Task: estimate the DFT-r2SCAN result for trigonal Sn2ZrSc3C2 (P3m1).
Answer: C 2p orbital occupancy per atom 3.5 and E_F-referenced center of mass of the occupied C 2p partial DOS -2.47 eV

Task: estimate the DFT-r2SCAN result for monoclinic SnZn3Ir2Ca2 (Cm).
Answer: Sn 5p orbital occupancy per atom 3.2 and E_F-referenced center of mass of the occupied Sn 5p partial DOS -3.27 eV

Task: estimate the DFT-r2SCAN result for cubic Cu5La (F-43m).
Answer: La 5d orbital occupancy per atom 2.9, E_F-referenced center of mass of the occupied La 5d partial DOS -2.72 eV, La 4f orbital occupancy per atom 0.2, E_F-referenced center of mass of the occupied La 4f partial DOS -2.33 eV, Cu 3d orbital occupancy per atom 9.7 and E_F-referenced center of mass of the occupied Cu 3d partial DOS -3.02 eV

Task: estimate the r²SCAN+U+rVV10 result for LiCr3Cl8 (R-3m).
Answer: Cr 3d orbital occupancy per atom 4.5, E_F-referenced center of mass of the occupied Cr 3d partial DOS -3.13 eV, Cl 3p orbital occupancy per atom 5.5 and E_F-referenced center of mass of the occupied Cl 3p partial DOS -4.38 eV

Task: estimate the r²SCAN+U+rVV10 result for monoclinic WCs2Cl2F4 (C2/m).
Answer: F 2p orbital occupancy per atom 5.6 and occupied F 2p band centre relative to the VBM -4.62 eV

Task: estimate the r²SCAN+rVV10 result for triclinic C12H16MoO7P (P-1).
Answer: P 3p orbital occupancy per atom 1.6, occupied P 3p band centre relative to the VBM -6.00 eV, O 2p orbital occupancy per atom 4.4 and occupied O 2p band centre relative to the VBM -5.26 eV

Q: What does r²SCAN+rVV10 give for monoclinic RbC6HO4Cl2·2H2O (P21/c)?
A: The Rb 4p orbital occupancy per atom is 6.0, the occupied Rb 4p band centre relative to the VBM is -9.41 eV, the H 1s orbital occupancy per atom is 0.4, the occupied H 1s band centre relative to the VBM is -8.07 eV, the C 2p orbital occupancy per atom is 2.2 and the occupied C 2p band centre relative to the VBM is -5.95 eV.

Task: estimate the DFT-r2SCAN result for Zr4InAl (C2/m).
Answer: Al 3p orbital occupancy per atom 2.3 and E_F-referenced center of mass of the occupied Al 3p partial DOS -2.17 eV

Task: estimate the DFT-r2SCAN result for Ca3RhAs2 (Pnma).
Answer: Rh 4d orbital occupancy per atom 8.8, E_F-referenced center of mass of the occupied Rh 4d partial DOS -2.04 eV, As 4s orbital occupancy per atom 1.7, E_F-referenced center of mass of the occupied As 4s partial DOS -10.65 eV, As 4p orbital occupancy per atom 4.6 and E_F-referenced center of mass of the occupied As 4p partial DOS -2.56 eV

Task: estimate the r²SCAN+U result for Ba2Ag2CuZnF14 (C2/c).
Answer: Zn 3d orbital occupancy per atom 10, occupied Zn 3d band centre relative to the VBM -3.50 eV, F 2p orbital occupancy per atom 5.7 and occupied F 2p band centre relative to the VBM -2.53 eV

Task: estimate the DFT-r2SCAN result for monoclinic Al2Ga2GeO8 (C2/m).
Answer: Ga 4s orbital occupancy per atom 0.5, occupied Ga 4s band centre relative to the VBM -6.04 eV, Ga 4p orbital occupancy per atom 0.8, occupied Ga 4p band centre relative to the VBM -3.87 eV, Al 3p orbital occupancy per atom 0.7 and occupied Al 3p band centre relative to the VBM -3.82 eV

Task: estimate the DFT-r2SCAN result for orthorhombic CrCa4N4 (Pnma).
Answer: Cr 3d orbital occupancy per atom 4.5, occupied Cr 3d band centre relative to the VBM -2.90 eV, N 2p orbital occupancy per atom 4.5 and occupied N 2p band centre relative to the VBM -2.25 eV

Q: What does DFT-r2SCAN give for Hf6In2Al (P-62m)?
A: The Al 3p orbital occupancy per atom is 2.4 and the E_F-referenced center of mass of the occupied Al 3p partial DOS is -2.39 eV.

Q: What does r²SCAN+U+rVV10 give for triclinic Sn2CrF6 (P-1)?
A: The F 2p orbital occupancy per atom is 5.6 and the occupied F 2p band centre relative to the VBM is -5.85 eV.

Task: estimate the DFT-r2SCAN result for rhombohedral barium zincate (R-3m).
Answer: Ba 5p orbital occupancy per atom 5.9, occupied Ba 5p band centre relative to the VBM -10.21 eV, Zn 3d orbital occupancy per atom 9.8, occupied Zn 3d band centre relative to the VBM -5.65 eV, O 2p orbital occupancy per atom 5.4 and occupied O 2p band centre relative to the VBM -1.31 eV

Q: What does DFT-r2SCAN give for hexagonal In5Ir6B2 (P-62m)?
A: The Ir 5d orbital occupancy per atom is 8.0, the E_F-referenced center of mass of the occupied Ir 5d partial DOS is -2.54 eV, the In 5s orbital occupancy per atom is 1.1, the E_F-referenced center of mass of the occupied In 5s partial DOS is -5.58 eV, the In 5p orbital occupancy per atom is 1.9 and the E_F-referenced center of mass of the occupied In 5p partial DOS is -3.43 eV.

Q: What does DFT-r2SCAN give for tetragonal Th2N2Po (I4/mmm)?
A: The Th 6d orbital occupancy per atom is 1.8, the occupied Th 6d band centre relative to the VBM is -2.97 eV, the Th 5f orbital occupancy per atom is 0.6, the occupied Th 5f band centre relative to the VBM is -1.93 eV, the N 2p orbital occupancy per atom is 3.8 and the occupied N 2p band centre relative to the VBM is -2.52 eV.

Task: estimate the DFT-r2SCAN result for tetragonal Au3PdLa2Ge4 (P-4m2).
Answer: Au 5d orbital occupancy per atom 9.5, E_F-referenced center of mass of the occupied Au 5d partial DOS -5.49 eV, Ge 4s orbital occupancy per atom 1.5, E_F-referenced center of mass of the occupied Ge 4s partial DOS -8.71 eV, Ge 4p orbital occupancy per atom 2.9 and E_F-referenced center of mass of the occupied Ge 4p partial DOS -3.41 eV

Task: estimate the r²SCAN+rVV10 result for Cs2BaTa6O3Br15 (P-31c).
Answer: Cs 5p orbital occupancy per atom 6.0, E_F-referenced center of mass of the occupied Cs 5p partial DOS -8.07 eV, Ba 5p orbital occupancy per atom 6.0, E_F-referenced center of mass of the occupied Ba 5p partial DOS -12.46 eV, Ta 5d orbital occupancy per atom 3.4 and E_F-referenced center of mass of the occupied Ta 5d partial DOS -2.78 eV

Task: estimate the DFT-r2SCAN result for Ca2RhO4 (Pbam).
Answer: Rh 4d orbital occupancy per atom 7.0, E_F-referenced center of mass of the occupied Rh 4d partial DOS -3.23 eV, O 2p orbital occupancy per atom 5.1 and E_F-referenced center of mass of the occupied O 2p partial DOS -3.27 eV

Q: What does DFT-r2SCAN give for orthorhombic SnZn5La12 (Immm)?
A: The Sn 5s orbital occupancy per atom is 1.4, the E_F-referenced center of mass of the occupied Sn 5s partial DOS is -7.08 eV, the Sn 5p orbital occupancy per atom is 3.0 and the E_F-referenced center of mass of the occupied Sn 5p partial DOS is -1.78 eV.

Task: estimate the r²SCAN+rVV10 result for orthorhombic NaCs2GeSb2 (Ibam).
Answer: Cs 5p orbital occupancy per atom 6.0, E_F-referenced center of mass of the occupied Cs 5p partial DOS -10.18 eV, Ge 4s orbital occupancy per atom 1.7, E_F-referenced center of mass of the occupied Ge 4s partial DOS -8.24 eV, Ge 4p orbital occupancy per atom 2.5 and Sb 5s orbital occupancy per atom 1.7

Q: What does DFT-r2SCAN give for orthorhombic In4Rh2CaBa (Amm2)?
A: The In 5p orbital occupancy per atom is 2.3 and the E_F-referenced center of mass of the occupied In 5p partial DOS is -2.57 eV.

Q: What does DFT-r2SCAN give for YbSi3 (I4/mmm)?
A: The Yb 5d orbital occupancy per atom is 2.3, the E_F-referenced center of mass of the occupied Yb 5d partial DOS is -4.36 eV, the Yb 4f orbital occupancy per atom is 13.7, the E_F-referenced center of mass of the occupied Yb 4f partial DOS is -0.64 eV, the Si 3p orbital occupancy per atom is 2.6 and the E_F-referenced center of mass of the occupied Si 3p partial DOS is -4.09 eV.